Crystal	Space group	System	Theory	Remark	Result
a-SiO2 surface at a coverage of 4.1 OH/nm²	-	those unreacted O-H bonds that were held in place (4 per cell) around the step O-H* + SiMe3Cl → O-SiMe2Cl* + CH4, 1.5 nm² cell	finite-field PBEsol	not checked against measurements; one small patch, and a learned potential made the glass; the product may have lower forms; each bond is taken as a local mode	total IR absorption intensity of these bonds' stretches in the step's product state (E-field along the surface normal) 35 km/mol
a single Pd adatom on 4H-SiC(0001), with one H on each top Si atom	-	including any reaction with the surface	HSE06+D3(BJ)//r2SCAN+rVV10	the same calculation in r2SCAN+rVV10 missed its lab check; it reacts with the surface, and a lower structure may well be missing	adsorption energy relative to the isolated gas-phase atom (positive = exothermic) 2.43 eV
aqueous conversion of [VO(C4H4O6)(H2O)3] (distorted octahedral, doublet, ligand bound by 1 alcohol O and 1 carboxyl O, protonated at alcohol O and carboxyl O) to [VO(C4H4O6)(H2O)2] (square pyramidal, doublet, ligand bound by 1 alcohol O and 1 carboxyl O, protonated at alcohol O and carboxyl O)	-	balanced by liquid water; ligand, in any protonation state: L-tartrate	PBE0-D3(BJ)/SMD//B3LYP-D4 with no outer waters	not checked against measurements	standard Gibbs energy change at 25 °C -5.6 kJ mol⁻¹
antiparallel bilayer of CdI2-type CaCl2 sliding from AbC AcB to AbC BaC stacking	-	sites lettered from the bottom, anions in capitals	optB86b-vdW	the same calculation in r2SCAN+rVV10 missed its lab check	width of a shear domain wall in the Frenkel–Kontorova model 2.80 nm
hydroxylated bixbyite Y2O3(111) with 3.1 bridging OH nm⁻²	-	reaction OH* + MeOH → OMe* + H2O (surface group's replacement), 1.94 nm² cell	rev-vdW-DF2//r2SCAN+rVV10	not checked against measurements; the product isn't quite the equation's	Ea (from the adsorbed state) 0.38 eV; TS energy relative to isolated reactants -0.69 eV; back-reaction barrier from the surface-bound products 0.32 eV; overall Ea (max. rise from any state to a later state, incl. desorption) 1.05 eV
fluorinated alpha-Al2O3(0001), 10.2 F/nm²	-	reaction Al* + F* + Si(CH3)3(OCH3)(g) → Al(OCH3)* + SiF(CH3)3(g) at a top Al atom (originally bonded to 3 F and 3 O), in a rebuilt form of the surface, 1.37 nm² cell	r2SCAN+rVV10	not checked against measurements; the surface has many rebuilt forms, and lower ones may exist	ligand uptake energy (negative = exothermic) -1.05 eV
wurtzite gallium nitride	-	Fe substituting for Ga neighboring In substituting for Ga (Fe_{Ga}–In_{Ga}), charge 0, spin 5/2, about Cs symmetry, nucleus: Ga with 4 N at 1.94 to 1.95 Å, 3.15 Å from the atom with the most spin, mean of 2 alike	r2SCAN on HSE06 geometries	the isotropic part lacks core polarization; in a test radical the isotropic part was over 25% off the all-electron value	Fermi contact term for ⁶⁹Ga 7.43 MHz; ⁶⁹Ga anisotropic hyperfine parameter b (A∥ = a + 2b) 1.00 MHz
a-Si3N4 slab carrying 4.3 F and 4.3 NH per nm² of surface	-	etch step (*N)SiF3 + CHF3(g) → *N(CHF2) + SiF4(g) (CHF3 breaking the last Si-N back bond; once the site has reacted with 2 HF), at the Si that starts bonded to F at 1.57, F at 1.58, F at 1.58 and N at 1.67 Å, whose 1.67 Å bond breaks, 1.16 nm² cell	HSE06-D3(BJ)//r2SCAN+rVV10	r2SCAN+rVV10 missed its lab check on barriers; its edge-sharing tetrahedra may be unusually reactive; one patch of a glass that a learned potential made; one site of one small amorphous model; the surface is metastable, as it has a lower form	energy barrier from the adsorbed reactants to the transition state 3.04 eV; TS energy relative to isolated reactants 2.71 eV; energy barrier for the back reaction from the adsorbed product complex 3.50 eV; overall Ea (max. rise from any state to a later one, incl. desorption) 3.04 eV
amorphous In-Zn oxide (In:Zn = 2:1)	-	In atom (bonded to 6 O at 2.13 to 2.27 Å), defect-free, quenched sample 4	HSE06 on r2SCAN geometries	such values missed their lab check, which had only other elements; a learned potential made the glass	indium-115 quadrupolar coupling C_Q 202 MHz
Hf solute at the Σ5(210)[001] STGB in fcc Rh	-	one solute atom per 0.81 nm²	r2SCAN	not checked against measurements; the host has moments that may be an artifact	surface segregation energy from a substitutional site in bulk Rh, solute at its most stable site on either fracture surface (negative if bound) -0.33 eV
hydroxylated monoclinic HfO2(-111), with 2.3 terminal OH and 2.3 bridging OH per nm²	-	reaction O-H* + RuCp2 → O-Ru(C5H5)* + CpH (first ligand exchange), 1.31 nm² cell	ωB97M-V//r2SCAN+rVV10	r2SCAN+rVV10 missed its lab check on barriers; the path ends above the lowest product, and the step's own rise may be far lower; the reference surface relaxed to a lower form	effective energy barrier including the desorption step (largest climb from any state to any later state) 3.10 eV
Aurivillius-phase strontium bismuth tantalate	Cmc2_1, no. 36	W substituting for Sr (W_{Sr})	r2SCAN with HSE06 band edges	such peaks were too low in GaN	free-to-bound emission peak (radiative hole capture, initial q = +3) 1.43 eV